Relaxed structures from a DFT study of a free-standing (-111) film of 6 cation layers cut from monoclinic (P21/c) ZrO2; bare, doped with 2 N for O and 1 O vacancy per 44 Å² cell

They can include metastable forms, forms that only their symmetry keeps from distorting, and reference structures, such as a clean host or a free molecule. Many lattices were held, and may come from another functional. Learned potentials proposed many of the starting structures, and made any amorphous part.

A film (2 N, 45 O and 24 Zr atoms), relaxed in r2SCAN+rVV10:
71
Lattice="6.7597 0 0 3.2553 6.5656 0 0 0 31.9" pbc="T T F"
O 8.563 4.457 7.01
O 0.301 0.258 7.547
O 5.575 3.601 7.453
Zr 3.568 4.569 7.897
O 3.406 2.455 7.977
O 4.023 0.059 8.124
Zr 5.416 1.65 8.175
Zr 7.188 4.561 8.436
Zr 2.085 0.942 8.45
O 7.384 2.394 8.975
O 5.184 5.518 9.156
O 2.366 4.73 9.497
O 5.173 1.894 10.151
O 2.376 1.198 10.536
O 6.938 4.342 10.745
Zr 7.142 2.141 11.085
O 0.197 0.096 11.283
Zr 5.416 5.709 11.31
Zr 8.893 5.079 11.505
O 4.082 4.158 11.566
Zr 3.879 2.141 11.78
O 7.388 6.498 12.107
O 1.905 3.045 12.289
O 5.817 2.344 12.647
O 5.212 6.032 13.352
O 9.137 5.295 13.731
O 3.657 1.9 13.912
Zr 7.149 6.236 14.245
Zr 2.15 3.294 14.531
O 6.965 4.215 14.523
O 7.574 1.722 14.68
Zr 5.64 2.629 14.681
Zr 3.895 6.261 14.919
O 4.136 4.033 15.306
O 5.409 0.621 15.445
O 5.828 6.528 15.8
O 1.982 3.49 16.563
O 5.878 2.831 16.92
O 3.674 5.998 17.061
Zr 3.899 3.772 17.454
Zr 5.675 0.817 17.689
O 7.561 5.809 17.74
Zr 2.39 0.164 17.825
O 3.737 1.764 17.849
Zr 7.409 3.804 18.123
O 0.89 1.571 18.476
O 5.416 4.721 18.643
O 2.564 4.184 19.003
O 5.556 0.796 19.725
O 2.576 0.268 20.03
O 7.192 3.532 20.233
Zr 0.698 1.237 20.653
O 4.293 3.338 20.758
Zr 5.652 4.872 20.876
Zr 4.121 1.349 21.122
Zr 2.352 4.207 21.067
N 3.889 5.803 21.705
O 7.532 5.775 21.657
N 2.177 2.221 21.811
O 6.086 1.788 22.065
O 5.879 4.345 23.08
O 4.035 1.207 23.232
O 8.875 4.339 23.327
Zr 7.38 5.788 23.699
Zr 3.984 5.385 23.773
Zr 2.378 2.307 23.904
Zr 5.734 2.304 23.948
O 2.245 0.04 24.449
O 5.93 0.084 24.45
O 4.049 3.354 24.669
O 7.425 2.567 24.89
